We ran DFT (PBE) on O4TaTl in Cmc21 ((001)-plane biaxial strain: +0.8%) and found that its maximum first-shell bond length around thallium is 2.489 Å and its strain perpendicular to the (001) plane is -0.437 %. When NbS2Se2Tl3 in Fmm2 ((001)-plane biaxial strain: -1.2%) is calculated with DFT (PBEsol), the maximum first-shell bond length around thallium is 3.966 Å and the strain perpendicular to the (001) plane is 0.707 %.